CsKAgSb (cesium potassium silver antimonide) [Ama2, no. 40] was studied in r2SCAN+D3(BJ), where its electron effective mass equals 0.69 m_e.

The (11$\bar{2}$0) surface plane of intermetallic LaAu$_2$ZnGa$_2$ [P$\bar{3}$m1, no. 164] (slab thickness = 8.8 Å) was studied in DFT-HSE06, where its calculated band gap equals 0.0 eV.